DFT results

According to PBE+D3, Al₃InP₃As [Amm2, no. 38] (remark: doubtful: it includes the strain energy of another functional's geometry) has a formation enthalpy of -0.48 eV atom⁻¹.